DFT results

Formula & Space group & System & Functional & Remark & Result \\
\hline
amorphous Ga-Zn-O with Ga:Zn = 2:1 & - & Zn atom (bonded to 4 O; 3.07 Å from the defect) at interstitial H (charge -1; as a hydroxyl; nearest metals Ga at 2.4 Å, Zn at 2.5 Å, Zn at 3.1 Å, Ga at 3.1 Å and Zn at 3.2 Å) & r2SCAN & not checked against measurements; a learned potential made the glass; it may ionize in a larger cell; metals trap two of the electrons; without the cell's charged background, about 0.2 eV higher per unit of positive charge; with the core hole its sign may differ & initial-state Zn 1s binding-energy shift (relative to its element's mean in the defect-free film) 0.07 eV; initial-state Zn 1s binding-energy shift (relative to the same atom without the defect) -0.39 eV \\
clean (10$\bar{1}$0) facet of AlN & - & etch step SOCl2(g) → Cl (on 1 Al) + SOCl (on 1 Al and 1 N), with the surface's Al-N formed, and Al-N parted (SOCl2 breaking its S-Cl bond), 0.93 nm² supercell & HSE06-D3(BJ)//r2SCAN+rVV10 & a lower product lies off this path; crowded by its periodic images & computed gap of the thin slab with its surface states (with the products adsorbed) 3.88 eV \\
amorphous In-Ga-O with In:Ga = 1:2 & - & In atom (bonded to 5 O; 3.84 Å from the defect) at an O vacancy (charge +2; the missing O was bonded to 1 In and 2 Ga; nearest metals Ga at 2.1 Å, Ga at 2.2 Å, In at 2.9 Å, In at 3.3 Å and Ga at 3.4 Å) & HSE06 on r2SCAN geometries & such values missed their lab check, which had only other elements; a learned potential made the glass & quadrupole coupling C_Q of ¹¹⁵In 272 MHz \\
the reaction CH3NC(CH3)NCH2* → CH3NC(CH3)N* + CH2* on Ni/Si-terminated NiSi(010) (axes b < a < c) & - & - & harmonic transition-state theory on r2SCAN+rVV10//rev-vdW-DF2 & the same calculation in rev-vdW-DF2 missed its lab check on barriers & log10 of the forward rate constant in s⁻¹ (200 °C) -0.3; log10 of the forward rate constant in s⁻¹ (300 °C) 2.2; log10 of the forward rate constant in s⁻¹ (400 °C) 4.0; log10 of the backward rate constant in s⁻¹ (300 °C, per site at unit coverages) -0.8; log10 of the reaction probability per collision from the gas (300 °C) 0.0 \\
third transition state in the aqueous cleavage of the Si-Sb bond of SiH2(OH)-SbH2 (a cluster model of antimony-doped silicon) by F⁻ with NH4⁺ & - & 3 further explicit waters, etchant at 1 mol/L, its parts already together, associative path; at this point: H transfer & ωB97M-V/SMD//B3LYP-D4 & - & intrinsic atomic orbital charge on the central Si 1.43 e; intrinsic atomic orbital charge on the leaving Sb -0.24 e \\
Co(CH$_{2}$CHCH$_{2}$)(CO)$_{3}$* ⟶ Co(CO)$_{3}$* + CH$_{2}$CHCH$_{2}$* on Co/Si-terminated CoSi(100) with an H areal density of 15.4 atoms per nm² & - & 1.56 nm² surface supercell & RPBE//rev-vdW-DF2 & an adsorbed state may be short-lived; DFT didn't follow the whole path; the reactant is unbound in this method, so this means little & activation barrier from the adsorbed reactant 0.67 eV \\
free-standing (0001) film of 6 cation layers cut from hexagonal (P-3m1) La$_{2}$O$_{3}$ & - & subsurface-doped with 1 Sc for La per 53 Å² cell (second cation layer), 2×2, clean, cell for indices 3.9 × 3.9 × 6.1 Å & one-shot HSE06 on r2SCAN+rVV10 orbitals and geometries & the same calculation in r2SCAN+rVV10 missed its lab check & segregation energy from the film's middle (negative if favorable) -0.142 eV per Sc \\
Zr-doped GaAs (F-43m, 6.9×10²⁰ cm⁻³, 3.12% of Ga sites substituted) & - & periodically repeated neutral dopants, lattice constants fixed at the undoped r2SCAN values, no SOC & TASK on r2SCAN geometries & not checked against measurements & computed band gap of the undoped host 1.550 eV \\
hydroxylated α-Al2O3(0001), with 15.3 bridging OH per nm², then modified (added HF: 0.7 per nm²) & - & recoil ejection of F from the surface, single trajectory, F bonded to 2 Al atoms of the slab and 3.22 Å lower than the highest atom, given 9.583 eV of kinetic energy along the outward normal, 1.37 nm² supercell, T = 0 K & r2SCAN molecular dynamics & - & magnetic moment within the F's atomic spheres (at 46.32 fs) 0.00 μB; magnetic moment within the F's atomic spheres (at 53.54 fs) 0.00 μB \\
amorphous In-Ga-Zn oxide (In:Ga:Zn = 3:1:1) & - & Zn atom (with a share of the trapped electrons; neighbours O at 1.94, 2.10 and 2.41 Å; nearest metal Ga at 2.43 Å; 2.78 Å from the defect) at interstitial H (charge -1; as a hydroxyl; nearest metals In at 2.6 Å, Zn at 2.8 Å, In at 2.8 Å, In at 2.9 Å and In at 3.0 Å) & LAK on r2SCAN geometries & such values missed their lab check; a learned potential made the glass; it may ionize in a larger cell; metals trap two of the electrons, and in HSE06 such forms are almost never as stable as charge +1; includes a lasting rearrangement of the glass & quadrupole coupling C_Q of ⁶⁷Zn -31.0 MHz; field-gradient asymmetry η 0.74 \\
gas-phase dissociative electron attachment e⁻ + SeH(OSiMe3) → SeH⁻ + OSiMe3 & - & - & r2SCAN-D4//ωB97X-D3(BJ) & not checked against measurements & thermochemical threshold energy at 0 K 0.39 eV \\
zinc-blende GaAs & F-43m & B on Ga's site next to a vacancy of Ga, charge -2, spin 1/2, about Cs symmetry, nucleus: Ga with 4 As at 2.45 to 2.49 Å, 6.1 Å from the atom with the most spin, mean of 2 alike & HSE06 & the isotropic part lacks core polarization & isotropic ⁶⁹Ga hyperfine coupling a 45.3 MHz; axial ⁶⁹Ga hyperfine coupling b (A∥ = a + 2b) 5.41 MHz \\
CuAu-I Ga$_{0.5}$Al$_{0.5}$As & - & rhodium at the aluminum position, atomically ordered alloy, growth limit most favourable to defect formation, rhodium and aluminum chemical potentials of -1.3 and -1.03 eV, respectively, measured from the elements & r2SCAN with HSE06 band edges & the defect may not keep this charge in a larger cell; not checked against measurements & formation energy with Fermi level at valence band top (charge -3) 7.83 eV \\
alpha-AlF$_{3}$ (01$\bar{1}$2) slab with one surplus AlF$_{3}$ formula unit on the surface & - & ligand transfer F* + BBr3 → Br* + BFBr2, which hands Br to the added Al atom (originally bonded to 5 F), surface unit cell of 1.92 nm² & rev-vdW-DF2//r2SCAN+rVV10 & not checked against measurements & energy of the most strongly bound state found (relative to the separated reactants) -1.17 eV; reaction energy (from the most strongly bound state found to the separated products) 0.89 eV \\
H$_{3}$PO$_{4}$ cleavage of the Hf-N bond in Hf(NH$_{2}$)$_{3}$-NHHf(NH$_{2}$)$_{3}$, a cluster model of N-rich Hf nitride, in aqueous solution & - & microsolvated by 3 extra waters, 1 mol/L etchant, metal binds the entering ligand first & LC-ωPBE-D3(BJ)/SMD//B3LYP-D4 & this method missed its lab check; the metal has fewer neighbors than in many solids, so may react far more easily than its film; the metal may hold too few waters; ωB97M-V's barriers on metals are below measured ones; forms with a further bridge, which can be much lower, were left out & Gibbs energy barrier at 25 °C (largest rise from the reactants or any minimum reached first, even off the path) 79.1 kJ/mol; log10 of the Eyring rate per bond in s⁻¹ (25 °C, 1 mol/L of etchant) -1.1 \\
4H-silicon carbide & - & gold at the silicon position, 4H polytype, charge 0, spin 3/2, on the hexagonal site of Si, about C3v symmetry, nucleus: C with 4 Si at 1.87 to 1.89 Å, 4.77 Å from the atom with the most spin, mean of 6 alike & HSE06 & - & principal ¹³C hyperfine value (smallest in size) 3.11 MHz; principal ¹³C hyperfine value (middle in size) 3.21 MHz; principal ¹³C hyperfine value (largest in size) 7.78 MHz; core-polarization part of the isotropic ¹³C hyperfine coupling -1.56 MHz \\
amorphous In-Ga-O with In:Ga = 1:5 & - & Ga atom (neighbours O at 1.82, 1.91, 1.91, 1.95 and 1.96 Å; nearest metal Ga at 2.87 Å), pristine structure from quench run 5 & r2SCAN ΔSCF & not checked against measurements; a learned potential made the glass & core-level Ga 2p binding-energy shift (relative to its element's mean in the defect-free film) -0.40 eV \\
amorphous In-Zn-O with In:Zn = 1:3 & - & O atom (bonded to 1 In and 3 Zn; 2.98 Å from the defect) at an O vacancy (charge +2; the missing O was bonded to 1 In and 3 Zn; nearest metals Zn at 2.1 Å, Zn at 2.1 Å, In at 2.5 Å, Zn at 2.8 Å and In at 3.3 Å) & LAK on r2SCAN geometries & such values missed their lab check; a learned potential made the glass & quadrupole coupling C_Q of ¹⁷O -1.98 MHz \\
cubic cobalt disilicide & Fm$\bar{3}$m, #225 & Sn on Si's site near Si on Co's site & RPBE & not checked against measurements & formation energy relative to that of Sn on Co's site -0.39 eV \\
gaseous MnCp(CO)2(NCMe) & - & name: (acetonitrile)dicarbonyl(cyclopentadienyl)manganese & ωB97X-D3(BJ) & - & Hirshfeld charge on the Mn atom 0.02 e; Hirshfeld charge on the cyclopentadienyl ligand -0.01 e; Hirshfeld charge on each carbonyl ligand -0.09 e; Hirshfeld charge on the acetonitrile ligand 0.18 e \\
amorphous InGaZnO_x (In/Ga/Zn molar ratio 2/3/1) & - & H atom (neighbours Ga at 1.54 Å (which has 3 O); nearest O at 2.24 and 2.62 Å) at an O vacancy with one H 3.0 Å away (charge 0; as H on metal; the missing O was bonded to 2 Ga and 1 Zn; the metals nearest to the vacant site are Zn at 2.1 Å, In at 2.1 Å, In at 2.5 Å, Ga at 3.2 Å and Ga at 3.6 Å) & HSE06 on r2SCAN geometries & not checked against measurements; a learned potential made the glass; this form is never the stable one in HSE06 & isotropic ¹H hyperfine coupling 5.1 MHz; principal ¹H hyperfine value (smallest in size) 3.6 MHz; principal ¹H hyperfine value (middle in size) 3.9 MHz; principal ¹H hyperfine value (largest in size) 7.9 MHz \\
indium(III) arsenide & - & boron at the arsenic position, in the q = -2 charge state & PBEsol (partly with r2SCAN force constants) + T-matrix & not checked against measurements; the defect's scattering is probably a little low; a charged defect's resonance can depend on the cell's size; the host's gap nearly or wholly closes in this functional & lowest resonant phonon-scattering frequency (sharp or broad, from the scattering phase shifts) 2.3 THz \\
glassy InGaZnO$_{4}$ & - & reaction In-O + H2S → In-SH + H-O of one molecule with one In-O bond, at one 2.19 Å bond picked as typical, with the attacked In bonded to 6 O, and the leaving O to 4 In at angles of 108°, 112° and 139° to the bond, with the molecule beside it, before it reacts & r2SCAN+rVV10 & a learned potential made the glass; other bonds change too & distance from the attacked In to the leaving O 2.32 Å; distance from the attacked In to the molecule's S 2.68 Å; distance from the molecule's S to the transferred H 1.38 Å; distance from the leaving O to the transferred H 4.04 Å \\
tetragonal PTO & P4mm, #99 & silicon at the lead position & HSE06 & a lower state may be missing; the host's gap is unsure & transition level below conduction band (+1/0) 0.26 eV \\
reaction 1/2 [RhCl(CO)2]2(g) + 1/6 SiH4(g) → Rh(s) + 1/6 SiCl2(g) + 2 CO(g) + 2/3 HCl(g) & - & - & ωB97M-V with measured sublimation enthalpies & this method missed its lab check & reaction enthalpy at 298 K 0.54 eV \\
m-phase Hf$_{0.75}$Zr$_{0.25}$O$_{2}$ (P21/c) with a germanium content of 6.25% of all cations & - & zero external stress, random alloy modelled by one Hf$_{23}$Zr$_{7}$Ge$_{2}$O$_{64}$ SQS & PBEsol & - & mean static permittivity (at fixed strain) 18.9; lowest principal static permittivity (at fixed strain) 15.9; middle principal static permittivity (at fixed strain) 19.3; highest principal static permittivity (at fixed strain) 21.5 \\
α-cristobalite SiO2(101) with 4.9 single silanols per nm² & - & reaction O-SnMe(NMe2)2* + O3 → O-Sn(NMe2)2(OOOMe)* (oxidant's insertion; following O-H* + SnMe(NMe2)3 → O-SnMe(NMe2)2* + HNMe2; the grafted Sn is bonded to one O of the surface), 1.63 nm² cell & transition-state theory on HSE06-D3(BJ)//r2SCAN+rVV10 & not checked against measurements; a spin crossing wasn't calculated; a structure isn't fully relaxed; its electronic state is in doubt; one determinant describes ozone poorly; the surface has already gained unpaired spins & log10 of the rate constant of crossing the barrier in s⁻¹ (from the adsorbed state, 100 °C) -3.5; log10 of the rate constant of crossing the barrier in s⁻¹ (from the adsorbed state, 200 °C) -0.1; log10 of the rate constant of crossing the barrier in s⁻¹ (from the adsorbed state, 300 °C) 2.2; log10 of the rate constant of crossing the barrier in s⁻¹ (from the adsorbed state, 400 °C) 3.8 \\
substoichiometric polar Pca2_1 ZrO$_{2}$ with uncompensated oxygen vacancies occupying 3.12% of the O sublattice & - & (111) film at 0% biaxial strain, Zr32O62 cell, lowest unconstrained path found for polarization reversal in 32 formula units & PBEsol & not checked against measurements; a path that begins at a vacancy wasn't tried & switching barrier 43.6 meV per formula unit \\
hydroxylated monoclinic HfO2(001), with 7.6 bridging OH per nm² & - & surface O atom (bonded to 2 Hf; accepting an H bond from O; 0.7 Å below the adsorbate-free surface's top heavy atom) beside reacted HBr (split into Br (on Hf) and H (on O)), coverage 0.95 per nm² & r2SCAN+rVV10 & other products may be lower & shortest bond length O-Hf 1.96 Å; longest bond length O-Hf 2.06 Å; hydrogen-bond length from H to its acceptor (accepted from O) 1.70 Å \\
a regular As-As bond with added H near the interface of Al2O3 on As-terminated In0.5Ga0.5As(001) & - & 1.2 Å into the In0.5Ga0.5As from interface 2, the lower As-terminated (001) face of In0.5Ga0.5As against Al2O3 & r2SCAN & one site in one model; a lower state of another sort isn't counted; includes a wider rearrangement of the stack; not checked against measurements & binding energy (positive if bound) relative to a free H atom (charge 0 before and after) 2.20 eV \\
interstitial La in amorphous Ti$_{47}$N$_{33}$O$_{20}$ & - & largest-void insertion with ionic relaxation, mean of the per-site values & PBEsol on r2SCAN geometries & the same calculation in r2SCAN missed its lab check; a learned potential made the glass; other atoms move most in some hops; the glass settled further at some sites; single hops understate the barrier to diffusion & barrier of the easiest single hop 1.68 eV; solution energy at the easiest hop's saddle (against bulk La) 0.24 eV \\
aqueous cleavage of the Si-Si bond of SiF-Si at a corner of a ten-atom cage cut from silicon and capped with H, as on a (111) face (a cluster model of silicon) by water (helped by H3PO4) & - & 3 extra explicit H2O, [etchant] = 1 M, associative pathway & ωB97M-V/SMD//B3LYP-D4 & this method missed its lab check & gas-phase electronic part of the Gibbs energy barrier at 25 °C 44.3 kJ/mol; continuum solvation part of the Gibbs energy barrier at 25 °C 11.4 kJ/mol; zero-point part of the Gibbs energy barrier at 25 °C -7.0 kJ/mol; thermal enthalpy part of the Gibbs energy barrier at 25 °C -0.6 kJ/mol; entropic (-TΔS) part of the Gibbs energy barrier at 25 °C 59.0 kJ/mol \\